Compound; Symmetry; Functional; Net magnetic moment [μB per atom]
Cs3YBi2; Ibam; r²SCAN+rVV10; 0.0